C15 ZrCo2 (Fd-3m)
functional: revPBE+D3
spin moment of Zr: 0.00 μB
spin moment of Co: 0.00 μB

AuBe5-type ZrNi5
functional: vdW-DF2
spin moment of Zr: 0.01 μB
spin moment of Ni: 0.24 μB